Computed values

Compound; Symmetry; Case; Functional; Result
CaMg4Zn; No. 51; (101) surface plane; DFT-PBEsol; workfunction 3.24 eV
Fe3CrV4O16; No. 5; -; r²SCAN+U, with HSE06's ε∞; "largest squared coupling factor of the longitudinal thickness mode 0.1 %; maximum piezoelectric voltage constant g33 6.0 mV m/N; (e31,f²/ε)_max 0.1 GPa; max. thickness-shear k² 0.1 %"
Hg2ZnS3; No. 36; -; DFT (r2SCAN); E_f -0.46 eV/atom
GaAl2N3; No. 36; -; the Bethe-Salpeter equation (on r²SCAN's bands); "S1 exciton binding energy (BSE) 0.170 eV; energy offset ΔE of the lowest optically bright exciton from the lowest singlet state 0.000 meV; energy spacing from the lowest singlet exciton (S1) to the first nondark one 0.000 meV; total oscillator strength density of the lowest-lying bright exciton 0.42 per nm³; lowest bright exciton oscillator strength for optimally polarised light 1.3 per nm³"